First-principles data

Task: estimate the AM05 result for Nb4AsP3 (C2, monoclinic).
Answer: DOS near EF (about ±0.4 eV) 0.278 states/eV per atom

Q: What does DFT (r2SCAN) give for Co3Ni3Sn4S4 (Cm, monoclinic) (+0.8% biaxial strain in the (001) plane)?
A: The DOS near EF (about ±0.4 eV) is 0.584 states/eV per atom.

Task: estimate the DFT-PBEsol result for Al3N2P (P3m1) (on the lattice of Ga3N2P).
Answer: DOS near EF (about ±0.4 eV) 0.066 states/eV per atom

Q: What does DFT (r2SCAN) give for La3TiAl2O9 (P4/mmm, tetragonal) (+2% biaxial strain in the (001) plane)?
A: The DOS near EF (about ±0.4 eV) is 0.179 states/eV per atom, the spin polarization around the Fermi energy is 53.39 % and the maximum atom-resolved spin moment is 0.557 Bohr magnetons.